HSE06 (partly with r2SCAN force constants) + T-matrix and Boltzmann transport run on β-silicon nitride (P63/m), N-site As, 6h N site, neutral, As relaxed off the site, 1e20 defects/cm³, averaged over directions (remark: the same calculation in r2SCAN missed its lab check; may not be converged in the phonon mesh; this method makes the pure crystal's conductivity far too high; a defect's relative effect may be much too large) finished: relative reduction in κph (300 K) = 64 %
HSE06 (partly with r2SCAN force constants) + T-matrix and Boltzmann transport run on 4H-silicon carbide (P63mc), Si-site Pt, 4H polytype, hexagonal (h) Si site, charge +2, no free-carrier scattering, 1e20 defects/cm³, averaged over directions (remark: the same calculation in r2SCAN missed its lab check on dopants that give free carriers; the defect's scattering is probably a little low; from a small supercell, whose images affect the defect strongly) finished: relative reduction in κph (300 K) = 70 %, excess thermal resistivity at 300 K = 5.0 m K/kW
r2SCAN + T-matrix and Boltzmann transport run on diamond cubic Si (Fd-3m), Zr on Si's site, neutral, Zr relaxed off the site, 1e20 defects/cm³ (remark: this method missed its lab check) finished: relative reduction in κph (300 K) = 62 %, excess thermal resistivity at 300 K = 10 m K/kW
PBEsol (partly with r2SCAN force constants) + T-matrix and Boltzmann transport run on zinc-blende gallium arsenide (F-43m), Ga-site C, charge +1, no free-carrier scattering, 1e20 defects/cm³ (remark: the same calculation in r2SCAN missed its lab check on dopants that give free carriers; the defect's scattering is probably a little low) finished: relative reduction in κph (300 K) = 28 %, excess thermal resistivity at 300 K = 11 m K/kW
r2SCAN + T-matrix and Boltzmann transport run on alpha-gallium(III) oxide, Ga-site Na, charge -2, no free-carrier scattering, 1e20 defects/cm³, averaged over directions (remark: this method missed its lab check on dopants that give free carriers; the defect's scattering is probably a little low) finished: relative reduction in κph (300 K) = 7.1 %, excess thermal resistivity at 300 K = 4.7 m K/kW
PBEsol (partly with r2SCAN force constants) + T-matrix and Boltzmann transport run on C (Fd-3m), Mn on C's site, charge -1, no free-carrier scattering, 1e20 defects/cm³ (remark: the same calculation in r2SCAN missed its lab check on dopants that give free carriers; from a small supercell, whose images affect the defect strongly) finished: relative reduction in κph (300 K) = 74 %, excess thermal resistivity at 300 K = 1.2 m K/kW
HSE06 (partly with r2SCAN force constants) + T-matrix and Boltzmann transport run on zinc-blende GeSi (F-43m), Ge-site Se, ordered model, charge +2, no free-carrier scattering, 1e20 defects/cm³ (remark: the same calculation in r2SCAN missed its lab check on dopants that give free carriers; from a small supercell, whose images affect the defect strongly; the real, disordered material conducts heat much less well) finished: relative reduction in κph (300 K) = 25 %, excess thermal resistivity at 300 K = 2.5 m K/kW
r2SCAN + T-matrix and Boltzmann transport run on indium gallium zinc oxide (R3m), Ga-site Ge, ordered model, charge +1, no free-carrier scattering, 1e20 defects/cm³, averaged over directions (remark: this method missed its lab check on dopants that give free carriers; the defect's scattering is probably a little low; the real, disordered material conducts heat much less well; probably a little high, from the phonon mesh) finished: relative reduction in κph (300 K) = 2.0 %, excess thermal resistivity at 300 K = 0.81 m K/kW
HSE06 (partly with r2SCAN force constants) + T-matrix and Boltzmann transport run on hexagonal gallium nitride, Ga-site Mo, charge +3, no free-carrier scattering, 1e20 defects/cm³, averaged over directions (remark: the same calculation in r2SCAN missed its lab check on dopants that give free carriers; the defect's scattering is probably a little low; from a small supercell, whose images affect the defect strongly) finished: relative reduction in κph (300 K) = 48 %, excess thermal resistivity at 300 K = 3.9 m K/kW
HSE06 (partly with r2SCAN force constants) + T-matrix and Boltzmann transport run on bixbyite indium(III) oxide (Ia-3), O-site P, charge +5, P relaxed off the site, like an interstitial beside a vacancy, no free-carrier scattering, 1e20 defects/cm³ (remark: the same calculation in r2SCAN missed its lab check on dopants that give free carriers; the defect's scattering is probably a little low; may not be converged in the phonon mesh; rough, as an atom is too loosely held to be harmonic) finished: relative reduction in κph (300 K) = 55 %, excess thermal resistivity at 300 K = 97 m K/kW
PBEsol (partly with r2SCAN force constants) + T-matrix and Boltzmann transport run on magnesium oxide (Fm-3m), Mg-site Sn, neutral, 1e20 defects/cm³ (remark: the same calculation in r2SCAN missed its lab check) finished: relative reduction in κph (300 K) = 33 %, excess thermal resistivity at 300 K = 9.0 m K/kW
HSE06 (partly with r2SCAN force constants) + T-matrix and Boltzmann transport run on zinc-blende gallium phosphide, Zn interstitial defect, charge +2, no free-carrier scattering, 1e20 defects/cm³ (remark: the same calculation in r2SCAN missed its lab check on dopants that give free carriers; the defect's scattering is probably a little low) finished: relative reduction in κph (300 K) = 63 %, excess thermal resistivity at 300 K = 15 m K/kW
PBEsol (partly with r2SCAN force constants) + T-matrix and Boltzmann transport run on sapphire (aluminum oxide), As interstitial defect, charge +3, no free-carrier scattering, 1e20 defects/cm³, averaged over directions (remark: the same calculation in r2SCAN missed its lab check on dopants that give free carriers; the defect's scattering is probably a little low) finished: relative reduction in κph (300 K) = 34 %, excess thermal resistivity at 300 K = 14 m K/kW
r2SCAN + T-matrix and Boltzmann transport run on zinc-blende AlAs (F-43m), O on As's site, charge -1, O relaxed off the site, no free-carrier scattering, 1e20 defects/cm³ (remark: this method missed its lab check on dopants that give free carriers; the defect's scattering is probably a little low) finished: relative reduction in κph (300 K) = 69 %, excess thermal resistivity at 300 K = 22 m K/kW
r2SCAN + T-matrix and Boltzmann transport run on zinc-blende InP (F-43m), interstitial Ni, neutral, 1e20 defects/cm³ (remark: this method missed its lab check) finished: relative reduction in κph (300 K) = 69 %, excess thermal resistivity at 300 K = 34 m K/kW
r2SCAN + T-matrix and Boltzmann transport run on diamond-cubic Ge (Fd-3m), Y on Ge's site, charge +1, Y relaxed off the site, no free-carrier scattering, 1e20 defects/cm³ (remark: this method missed its lab check on dopants that give free carriers; rough, as an atom is too loosely held to be harmonic; sensitive to a small gap between the defect's levels) finished: relative reduction in κph (300 K) = 64 %, excess thermal resistivity at 300 K = 29 m K/kW
r2SCAN + T-matrix and Boltzmann transport run on wurtzite AlN (P63mc), S on N's site, charge +1, no free-carrier scattering, 1e20 defects/cm³, averaged over directions (remark: this method missed its lab check on dopants that give free carriers; the defect's scattering is probably a little low) finished: relative reduction in κph (300 K) = 43 %, excess thermal resistivity at 300 K = 2.2 m K/kW
HSE06 (partly with r2SCAN force constants) + T-matrix and Boltzmann transport run on m-hafnia, Li interstitial defect, charge +1, no free-carrier scattering, 1e20 defects/cm³, averaged over directions (remark: the same calculation in r2SCAN missed its lab check on dopants that give free carriers; the defect's scattering is probably a little low; the host's anharmonic force constants fit less well than usual; rough, as an atom is too loosely held to be harmonic) finished: relative reduction in κph (300 K) = 9.4 %, excess thermal resistivity at 300 K = 8.0 m K/kW
PBEsol (partly with r2SCAN force constants) + T-matrix and Boltzmann transport run on zinc-blende aluminum phosphide (F-43m), H interstitial defect, charge +1, no free-carrier scattering, 1e20 defects/cm³ (remark: the same calculation in r2SCAN missed its lab check on dopants that give free carriers; the defect's scattering is probably a little low; rough, as an atom is too loosely held to be harmonic; rough, as it relaxed to another structure than r2SCAN's; that move may be an artifact of one k-point) finished: relative reduction in κph (300 K) = 57 %, excess thermal resistivity at 300 K = 16 m K/kW
PBEsol (partly with r2SCAN force constants) + T-matrix and Boltzmann transport run on c-boron phosphide, vacant P lattice site, charge +1, no free-carrier scattering, 1e20 defects/cm³ (remark: the same calculation in r2SCAN missed its lab check on dopants that give free carriers; from a small supercell, whose images affect the defect strongly; a lower structure may have been missed; this charge state may not be the stable one) finished: relative reduction in κph (300 K) = 72 %, excess thermal resistivity at 300 K = 5.1 m K/kW